1. S1 Se1 Sn2 [Pmc2_1]: r2SCAN+rVV10 shear modulus 21 GPa, Young's modulus 51 GPa
2. Ca1 Dy1 N2 Nb1 O4 Ti1 [P2_1]: r2SCAN density 6.09 g/cm³, energy above competing phases 34 meV/atom
3. As1 Ga1 In1 P1 [Pmm2]: r2SCAN net moment 0.00 μB/atom
4. Mg1 N3 Zr2 [C2/m], (1 0 -1) surface plane: r2SCAN surface energy 1.38 J/m2
5. H4 Li1 Pd3 [Pm-3m]: r2SCAN volume 8.2 Å³/atom
6. Al1 Au1 Mg1 [P4/nmm]: r2SCAN energy of formation -0.44 eV/atom
7. Ta3WRe2C [Fd-3m]: r2SCAN energy of formation -0.34 eV/atom
8. As1 Na1 S2 [Cc]: a fit to the RPA's screening (on r2SCAN's bands) inverse range of the screening 1.19 Å⁻¹
9. KNbWO6 [P2]: r2SCAN+U volume 13.5 Å³/atom
10. P4 V1 [C2/c]: HSE06 calculated band gap 1.03 eV
11. In5 S6 Sc1 Se3 [P6_3cm]: r2SCAN+rVV10 electron mass in the lightest direction 0.35 mₑ, electron mass in the heaviest direction 2.34 mₑ, electrons' distance to the next band at their edge 0.12 eV, electrons' least distance to the next band, among the states near their edge 0.00 eV, distance from the electrons' edge to the other spin's 0.00 eV, hole mass in the lightest direction 0.35 mₑ
12. As1 Be1 S1 Sc1 [P3m1], temperature: 300, grain: 20: r2SCAN+rVV10 lattice thermal conductivity along c at 300 K by the Boltzmann equation in r2SCAN 16.98 W/(m K)
13. La2 O5 S2 Ti2 [I4/mmm]: r2SCAN (remark: without LO-TO splitting) top optical phonon 886 cm-1
14. Be1 Te3 Zn2 [Cmc2_1], (1 1 0) surface plane: r2SCAN surface energy 0.31 J/m2
15. Cs2 Pd3 Pt1 Se6 [R-3m], start: r²SCAN, carriers: electrons: G₀W₀@r2SCAN assured density-of-states mass of the electrons by G0W0 2.22 mₑ, complexity factor of the electrons by G0W0 4.8, assured complexity factor of the electrons by G0W0 4.8
16. β-GeS2: r2SCAN+rVV10 shear modulus 11 GPa, Young's modulus 27 GPa; vs lab value: GeS2 (amorphous): shear modulus = 6.06 GPa (glass, listed for glass transition range), Young's modulus = 20 GPa
17. Bi2 Cs4 Mg1 [P2_1/c]: r2SCAN bulk modulus 10 GPa
18. Ca7 Li2 Mg12 P12 S2 [P3m1], gap: G0W0, wavelength: 589, thickness: 500: r2SCAN with independent particles and G0W0's gap, at 589 nm refractive index at 589 nm, if that lies below the direct gap 2.59, birefringence at 589 nm, if that lies below the direct gap 0.037
19. Mo2 S4 Se2 W1 [P3m1], (10-17) surface plane: r2SCAN+rVV10 (remark: may be polar) surface energy 1.18 J/m2
20. Al3 B1 S6 [Pmn2_1]: r2SCAN density 2.16 g/cm³, energy above competing phases 79 meV/atom, cohesive energy 4.45 eV/atom
21. ReAlGe [P4/nmm], (001) surface: r2SCAN surface energy 1.55 J/m2
22. TaW4TcS12 [Pmmn]: an independent-particle absorption spectrum (r2SCAN, shifted to HSE06's gap) calculated height of the onset of absorption above the band gap 0.83 eV, birefringence at 589 nm 1.257, refractive index at 589 nm 4.10
23. Cs3 Se4 V1 [Pnma], (0 1 1) surface plane: r2SCAN surface energy 0.18 J/m2
24. As3 Ca3 Y2 [P6_3/mcm]: r2SCAN density 4.26 g/cm³, energy above competing phases 139 meV/atom, cohesive energy 4.09 eV/atom, states at Fermi level 0.62 per eV per atom